Simulation summary

- Zn2SeTe (P3m1), +1.5% biaxial strain in the (11-20) plane: LDA lowest optical phonon at the zone centre (negative if imaginary) 45.38 cm⁻¹